At the DFT-PBE level, PbTiO2S (space group No. 25) (external pressure of 6 GPa) shows a volume of 15.3 Å³ per atom.